DFT-PBEsol gives CuAlSTe (space group Cc) (+3% biaxial strain in the (001) plane) an E$_{strained}$ − E$_{unstrained}$ of 8.988 meV atom⁻¹ and a mean biaxial stress (tension positive) of 2.126 GPa.
DFT (LDA) gives PtAl$_3$ (space group Pm$\bar{3}$m) an atomic volume of 14.6 Å³ per atom.
DFT (LDA) gives AuGaSSe (space group P6$_3$mc) an atomic volume of 21.2 Å³ per atom.
DFT-r2SCAN gives In$_2$Ga$_5$N$_4$As$_3$ (space group Cm) a ΔH$_f$ of -0.21 eV per atom.
DFT-PBEsol gives Zn$_2$Ge$_2$P$_2$SbAs (space group P1) (+1.6% biaxial strain in the (001) plane) (remark: without LO-TO splitting) a maximum zone-center phonon frequency (no LO-TO splitting) of 355 cm⁻¹.
DFT (LDA) gives AuPd$_2$ (space group Immm) (on the lattice of AuAg2) a near-Fermi-level density of states (DOS, window half-width ≈ 0.2 eV) of 1.601 states/eV per atom and an avg. Fermi velocity v$_F$ of 2.537 10⁵ m/s.
DFT-HSE06 gives MoCoAl5 (space group P4/mmm) an atomic volume of 14.8 Å³ per atom.
vdW-DF2 gives CoNiB2 (space group Pmn21) an atomic volume of 8.5 Å³ per atom.
DFT-PBEsol predicts that LaInSe$_2$ (space group R3m) has a direction-averaged hole mass m$_h$ (harmonic mean) of 0.289 m_e, a G$_{VRH}$ of 14.17 GPa, a Hill-averaged Young's modulus of 37.62 GPa, an elastic tensor component C$_{11}$ of 57.75 GPa and an elastic tensor component C$_{12}$ of 28.13 GPa.
DFT-PBEsol predicts that Fe3GaPb2 (space group P6/mmm) has a ΔH$_f$ of 0.22 eV per atom.
DFT-PBEsol gives CuInAl$_3$GaO$_8$ (space group R3m) (-0.5% biaxial strain in the (0001) plane) an atomic volume of 10.1 Å³ per atom.
SevenNet-0 (machine-learned potential) predicts that B$_3$GaN$_4$ (space group P3m1) has an elastic tensor component C$_{44}$ of 121.6 GPa, a polycrystalline Poisson's ratio ν (Hill average) of 0.291, a Vickers hardness predicted by an empirical model of 22.83 GPa, a polycrystalline P-wave velocity of 10.61 km s⁻¹, a polycrystalline transverse sound velocity of 5.760 km s⁻¹ and a Debye temperature Θ$_D$ from the average sound velocity of 990.6 K.
DFT-r2SCAN gives Bi4O7 (space group P-1) (-1.5% biaxial strain in the (100) plane) a total (electronic + ionic) dielectric constant of 33.6.
DFT-PBEsol gives Ba$_2$PtH$_4$ (space group I4/mmm) (remark: without LO-TO splitting) a maximum zone-center phonon frequency (no LO-TO splitting) of 1967 cm⁻¹.
DFT-PBEsol predicts that Nb3Au (space group Pm-3n) (+1% biaxial strain in the (110) plane) has a lowest zone-center optical phonon frequency (negative if imaginary) of 79.61 cm⁻¹.
HISS+SOC predicts that ZrVSn (space group P4/nmm) has an atomic volume of 19.1 Å³ per atom.
DFT-PBEsol predicts that Ag$_3$PS$_4$ (space group P$\bar{4}$3m) has a polycrystalline P-wave velocity of 4.213 km s⁻¹, a polycrystalline transverse sound velocity of 1.745 km s⁻¹ and a Debye temperature Θ$_D$ from the average sound velocity of 213.4 K.
TASK predicts that As$_4$Se$_4$Br$_3$Cl (space group Cm) (on the lattice of Sb4Se4Br3Cl) has a calculated energy gap of 1.17 eV.
PET-MAD-S 1.6 (machine-learned potential) gives CsPtH$_2$ (space group Cmcm) (remark: without LO-TO splitting) a maximum zone-center phonon frequency (no LO-TO splitting) of 1558 cm⁻¹.
PBEsol+D3(BJ) predicts that RbLiH$_2$Cl$_4$ (space group I422) has an atomic volume of 20.3 Å³ per atom.
r2SCAN+D3(BJ) predicts that Sn2GeS2Se4 (space group P3m1) has a lowest zone-center optical phonon frequency (negative if imaginary) of 19.27 cm⁻¹.
DFT-r2SCAN predicts that TeO$_3$ (space group Pnna) has a ΔE (vs. R$\bar{3}$c phase) of 44.52 meV atom⁻¹.
DFT-HSE06 gives V$_2$TiSiC$_4$ (space group P3m1) an atomic volume of 11.3 Å³ per atom.
SCAN gives Ba2HfZrN4 (space group I-4) a calculated energy gap of 2.66 eV.
DFT-HSE06 gives SrAlF$_6$ (space group Fm$\bar{3}$m) a near-Fermi-level density of states (DOS, window half-width ≈ 0.2 eV) of 1.515 states/eV per atom, a G$_{VRH}$ of 10.08 GPa, a Hill-averaged Young's modulus of 28.33 GPa, an elastic tensor component C$_{11}$ of 114.0 GPa, an elastic tensor component C$_{12}$ of 18.05 GPa and an elastic tensor component C$_{44}$ of 0.43 GPa.
DFT-PBEsol predicts that WTi$_2$Pt (space group P4/mmm) has a volumetric mass density of 12.99 g/cm^3, an average nearest-neighbor distance ⟨d$_{NN}$⟩ of 2.702 Å, a lattice parameter a of 4.361 Å, a lattice parameter c of 3.191 Å and a ⟨d$_{NN}$⟩ (Ti site, 12-fold coordination) of 2.829 Å.
BEEF-vdW gives Ca6Cu2AuBi3 (space group Immm) a ΔH$_f$ of -0.61 eV per atom.
LDA (VWN) predicts that VRhSb (space group F$\bar{4}$3m) (at 2.5 GPa) has a near-Fermi-level density of states (DOS, window half-width ≈ 0.2 eV) of 0.953 states/eV per atom, an avg. Fermi velocity v$_F$ of 1.668 10⁵ m/s, a spin polarization near the Fermi level of 97.28 % and a max. atomic spin moment m$_s$ of 1.041 μB.
DFT-PBEsol predicts that titanite-type CaGe$_2$O$_5$ (space group C2/c) has a lowest zone-center optical phonon frequency (negative if imaginary) of 75.90 cm⁻¹, a one-third of the trace of the high-frequency dielectric tensor of 3.886 and a directionally averaged long-wavelength refractive index of 1.971.
PBEsol+D3 gives Ba$_3$Se$_2$Te (space group P$\bar{3}$m1) (on the lattice of Sr3Se2Te) a calculated direct gap E$_g$,dir of 1.239 eV.
DFT-PBEsol gives HfCo3 (space group Pm-3m) (remark: without LO-TO splitting) a maximum zone-center phonon frequency (no LO-TO splitting) of 246 cm⁻¹.
DFT-HSE06 gives CdSiP2 (space group I-42d) (-1% biaxial strain in the (100) plane) a calculated direct gap E$_g$,dir of 1.932 eV. Experiment gives unstrained CdSiP2 (I-42d) a smallest direct gap of 2.65 eV (298 K).